According to DFT-HSE06, sanguite (KCuCl3) (space group P21/c) (remark: not the ground state) has a maximum atom-resolved spin moment of 0.628 μB.